{"compound": "La3ZnSn2", "space_group": "P4/mmm, tetragonal", "method": "PET-MAD-S 1.6 (machine-learned potential)", "G_VRH [GPa]": 14.40, "modulus of elasticity (Hill average) [GPa]": 39.21, "elastic tensor component C11 [GPa]": 52.67, "elastic tensor component C12 [GPa]": 36.49, "elastic tensor component C13 [GPa]": 49.66, "elastic tensor component C33 [GPa]": 80.57}
{"compound": "ZnAl4Sb4S", "space_group": "R3m, rhombohedral", "method": "PET-OMat-S (machine-learned potential)", "G_VRH [GPa]": 25.62, "modulus of elasticity (Hill average) [GPa]": 65.36, "elastic tensor component C11 [GPa]": 84.56, "elastic tensor component C12 [GPa]": 32.69, "elastic tensor component C13 [GPa]": 25.95, "elastic tensor component C33 [GPa]": 99.22}
{"compound": "La2RuSe", "space_group": "R-3m, rhombohedral", "method": "MACE-MPA-0 (machine-learned potential)", "G_VRH [GPa]": 14.60, "modulus of elasticity (Hill average) [GPa]": 40.63, "elastic tensor component C11 [GPa]": 79.32, "elastic tensor component C12 [GPa]": 50.46, "elastic tensor component C13 [GPa]": 48.92, "elastic tensor component C33 [GPa]": 109.0}
{"compound": "Pb5S2Se2Te", "space_group": "R3m", "method": "PET-OMat-S (machine-learned potential)", "G_VRH [GPa]": 23.03, "modulus of elasticity (Hill average) [GPa]": 59.05, "elastic tensor component C11 [GPa]": 74.38, "elastic tensor component C12 [GPa]": 26.08, "elastic tensor component C13 [GPa]": 35.80, "elastic tensor component C33 [GPa]": 62.35}
{"compound": "MgRuCoSi", "space_group": "F-43m, cubic", "method": "SevenNet-0 (machine-learned potential)", "G_VRH [GPa]": 50.15, "modulus of elasticity (Hill average) [GPa]": 138.6, "elastic tensor component C11 [GPa]": 270.5, "elastic tensor component C12 [GPa]": 157.9, "elastic tensor component C44 [GPa]": 46.43, "isotropic Poisson ratio (VRH)": 0.382}
{"compound": "Pd2CoNi", "space_group": "C2/m, monoclinic", "method": "SevenNet-l3i5 (machine-learned potential)", "G_VRH [GPa]": 64.98, "modulus of elasticity (Hill average) [GPa]": 173.0, "isotropic Poisson ratio (VRH)": 0.331, "speed of sound (longitudinal, polycrystalline) [km s⁻¹]": 5.039, "speed of sound (shear waves, polycrystal) [km s⁻¹]": 2.532, "Debye temperature from elastic constants [K]": 354.8}
{"compound": "AlPbP", "space_group": "R3m, rhombohedral", "method": "SevenNet-0 (machine-learned potential)", "G_VRH [GPa]": 13.91, "modulus of elasticity (Hill average) [GPa]": 38.36, "elastic tensor component C11 [GPa]": 78.63, "elastic tensor component C12 [GPa]": 44.52, "elastic tensor component C13 [GPa]": 35.43, "elastic tensor component C33 [GPa]": 86.39}
{"compound": "Ba5Se4Te", "space_group": "Immm, orthorhombic", "method": "PET-OMat-S (machine-learned potential)", "G_VRH [GPa]": 19.63, "modulus of elasticity (Hill average) [GPa]": 49.23, "isotropic Poisson ratio (VRH)": 0.254, "speed of sound (longitudinal, polycrystalline) [km s⁻¹]": 3.508, "speed of sound (shear waves, polycrystal) [km s⁻¹]": 2.015, "Debye temperature from elastic constants [K]": 196.8}
{"compound": "CoNiSn4", "space_group": "P4/mmm, tetragonal", "method": "SevenNet-0 (machine-learned potential)", "G_VRH [GPa]": 20.79, "modulus of elasticity (Hill average) [GPa]": 57.74, "elastic tensor component C11 [GPa]": 112.8, "elastic tensor component C12 [GPa]": 78.23, "elastic tensor component C13 [GPa]": 67.26, "elastic tensor component C33 [GPa]": 124.8}
{"compound": "In4SbPBi2", "space_group": "I-4, tetragonal", "method": "PET-MAD-S 1.6+D3(BJ) (machine-learned potential)", "G_VRH [GPa]": 21.14, "modulus of elasticity (Hill average) [GPa]": 54.86, "highest phonon frequency at q = 0 for the cell used in the calculation [1/cm]": 293.3, "formation energy referenced to the I-42d phases of In2SbBi and In2PBi [meV/atom]": 7.475, "isotropic Poisson ratio (VRH)": 0.297, "speed of sound (longitudinal, polycrystalline) [km s⁻¹]": 3.379}
{"compound": "Rb2RuBr6", "space_group": "Fm-3m, cubic", "method": "SevenNet-l3i5 (machine-learned potential)", "G_VRH [GPa]": 4.70, "modulus of elasticity (Hill average) [GPa]": 12.32, "elastic tensor component C11 [GPa]": 15.24, "elastic tensor component C12 [GPa]": 8.65, "elastic tensor component C44 [GPa]": 5.97, "isotropic Poisson ratio (VRH)": 0.311}
{"compound": "Co2Ni3Ru3", "space_group": "Immm, orthorhombic", "method": "SevenNet-0 (machine-learned potential)", "G_VRH [GPa]": 52.22, "modulus of elasticity (Hill average) [GPa]": 146.4, "highest phonon frequency at q = 0 for the cell used in the calculation [1/cm]": 237.0, "formation energy referenced to the P4/mmm phases of CoNi3 and CoRu3 [meV/atom]": 1.782, "isotropic Poisson ratio (VRH)": 0.402, "speed of sound (longitudinal, polycrystalline) [km s⁻¹]": 5.540}